DFT results

r2SCAN gives Sc4Ni2RhCu (space group #166) a permittivity at 633 nm (ε1) of -3.2 and a permittivity at 633 nm (ε2) of 7.8.